PBE+U predicts that hexagonal EuCo$_4$Al (P6/mmm, no. 191) has a volume of 15 Å^3/atom.
LDA gives cubic PdSe (palladium(II) selenide) (Fm$\bar{3}$m, no. 225) an electronic density of states near the Fermi level (within about 0.2 eV) of 0.564 states/eV per atom and a mean Fermi velocity ⟨v$_F$⟩ of 9.617 10⁵ m/s.
rev-vdW-DF2 predicts that AlTlNP (P3m1) has an electronic density of states near the Fermi level (within about 0.2 eV) of 0.471 states/eV per atom and a mean Fermi velocity ⟨v$_F$⟩ of 5.102 10⁵ m/s.
revPBE gives ZnNi$_2$O$_4$ spinel (ferromagnetic) a magnetization M of 0.3 μB per atom.
PET-MAD-S 1.6+D3(BJ) (machine-learned potential) predicts that rhombohedral ScSbSe$_2$Te (R3m, no. 160) (remark: without LO-TO splitting) has a maximum zone-center phonon frequency (no LO-TO splitting) of 257 1/cm.
GGA-PBE predicts that Al3NPAs (P3m1) (-1% biaxial strain in the (0001) plane) has an E$_{strain}$ of 1.965 meV per atom and an average in-plane stress (tensile positive) of -1.671 GPa.
HSEsol gives CuAlTi2O6 (R3) (+1.2% biaxial strain in the (0001) plane) a theoretical min. direct gap of 2.257 eV.
r²SCAN predicts that tetragonal HfVO$_4$ (I$\bar{4}$m2, no. 119) (keeping the TiVO$_4$ lattice) has an electronic density of states near the Fermi level (within about 0.2 eV) of 0.417 states/eV per atom, an electron spin polarization in an energy window around E$_F$ of 99.61 % and a largest local spin magnetic moment μ$_{spin}$ of 1.022 Bohr magnetons.
r²SCAN gives Sr2ZrRuO6 (I4/m) (-4.5% biaxial strain in the (001) plane) an electron spin polarization in an energy window around E$_F$ of -100 %, a largest local spin magnetic moment μ$_{spin}$ of 1.444 Bohr magnetons, an E$_{strain}$ of 58.30 meV per atom and an average in-plane stress (tensile positive) of -16.61 GPa.
PET-OMat-S (machine-learned potential) gives hexagonal TiW$_2$CN$_2$ (P$\bar{6}$m2, no. 187) a lowest q = 0 optical phonon frequency ν$_{opt}$ (minus sign if imaginary) of 139.9 1/cm.
LDA gives orthorhombic ordered Zr$_{0.25}$Ti$_{0.75}$N (Cmmm, no. 65) (biaxial ε$_∥$ = +1.6%, (001) plane) a theoretical band gap of 0.0 eV.
GGA-PBE predicts that tetragonal SrCaZr$_2$O$_6$ (P4/mmm, no. 123) has a theoretical band gap of 3.3 eV.